## ordered Ga0.25Al0.75P [P-43m], rhodium substitutional on gallium, chemically ordered alloy
HSE06 results
distance between Rh and its nearest neighbor P in the +2 charge state: 2.27 Å
off-center displacement of Rh (charge state +2): 0.01 Å
distance between Rh and its nearest neighbor P in the +1 charge state: 2.29 Å
off-center displacement of Rh (charge state +1): 0.08 Å
distance between Rh and its nearest neighbor P in the 0 charge state: 2.32 Å
off-center displacement of Rh (charge state 0): 0.00 Å